orthorhombic K3SrO (Cmcm, No. 63) by r2SCAN => energy of formation -1.10 eV per atom
trigonal LiCuMn5Te8 (P3m1, No. 156) by r2SCAN => energy of formation -0.46 eV per atom
SiS2F12 (R-3) by r2SCAN+rVV10 => energy of formation -2.33 eV per atom
tetragonal Li2BeSnTe4 (I-42m, No. 121) by r2SCAN+rVV10 => energy of formation -0.60 eV per atom